Calculated properties

[r2SCAN+rVV10] Re(0001) with a terrace O coverage of 1.0 nm⁻², etch step *ReO + *O → ReO2(g) (the Re is an adatom, and takes O from the terrace), cell area 1.05 nm²: r(Re-O) at the TS, bond formed = 2.72 angstrom, Re–O separation at the saddle point (shortest of 3 bonds broken in the reaction) = 2.03 angstrom, Re–O separation at the saddle point (longest of 3 bonds broken in the reaction) = 2.07 angstrom, lower bound for the TS imaginary mode (magnitude) = 82 cm^-1